Computed values

C12H14AgF6N6Sb (space group No. 15) / r2SCAN+rVV10 shifted to the HSE06 gap / energy at which direct absorption first reaches 1 per micrometre 3.13 eV / theoretical absorption onset relative to the band gap 0.02 eV / energy at which direct absorption first reaches 10 per micrometre 3.41 eV / α at 589 nm (direct transitions only) 0.00 per μm / ideal PCE at 0.5 μm absorber thickness (direct transitions only) 3.2 %
BaMg2N2 (space group No. 164) / r2SCAN + spin-orbit coupling / hole-band spin splitting 0.00 meV / VB spin-splitting coefficient α 0.00 eV Å / conduction-band spin splitting Δ_c 0.00 meV / spin-splitting coefficient α for conduction electrons 0.00 eV Å
Hg6SnP4Cl6 (space group No. 198) / r²SCAN / theoretical minimum direct band gap with spin-orbit coupling 2.64 eV
Bi2SbS4I (space group No. 12) / r2SCAN+rVV10 / distance to the convex hull 47 meV/atom / E_coh per atom 3.09 eV atom⁻¹ / mass density 6.24 g/cm^3 / E_form (SOC) -0.303 eV atom⁻¹
Dy3NS3 (space group Pnma) / r²SCAN / stiffness coefficient c11 126 GPa / stiffness coefficient c12 44.9 GPa / stiffness coefficient c13 48.3 GPa / stiffness coefficient c22 166 GPa / stiffness coefficient c23 56.9 GPa / stiffness coefficient c33 97.9 GPa
K5H3S5O14 (space group No. 12) / r²SCAN / B/G ratio 2.40 / speed of longitudinal sound waves 3.81 km/s / transverse elastic wave velocity v_t 1.97 km/s / Debye-averaged speed of sound 2.21 km/s / Debye temperature T_D 262 K / lower limit of lattice thermal conductivity 0.68 W m-1 K-1
Hf4Rh7Sn6 (space group Im-3m) / r²SCAN / real part of the dielectric function at 633 nm 11 / imaginary part of the dielectric function at 633 nm 28
Sc3NiAl3Si2 (space group No. 189) / r²SCAN / volume 16 Å³/atom
SrMg4Pt2 (space group No. 136) / r²SCAN / Mg quadrupolar coupling constant C_Q (absolute value) 8.84 MHz / max. NQR freq. (Mg) 2.55 MHz
MgNiIn (space group No. 62) / r²SCAN / E_f -0.2 eV atom⁻¹
Y2Ir2In (space group No. 15) / r²SCAN / average interband contribution to Im(ε) in the 800–2500 nm range 29
LaTaB4 (space group No. 191) / r²SCAN (remark: metallic, and in good metals electrons carry most of the heat) / B/G ratio 1.00 / speed of longitudinal sound waves 7.27 km/s / transverse elastic wave velocity v_t 4.75 km/s / Debye-averaged speed of sound 5.21 km/s / Debye temperature T_D 694 K / lower limit of lattice thermal conductivity 1.9 W m-1 K-1
Sc3ZrIn (space group No. 12) / r²SCAN / magnetization M 0.2 Bohr magnetons per atom
Y2Ag2USe6 (space group No. 2) / HSE / theoretical band gap 2.2 eV
Ni5Ir4Si4 (space group No. 87) / r²SCAN / DOS at E_F with SOC 0.59 per eV per atom / cohesive energy with SOC 5.58 eV atom⁻¹
K2NaScBi2 (space group No. 72) / r2SCAN+rVV10 / theoretical band gap 1.1 eV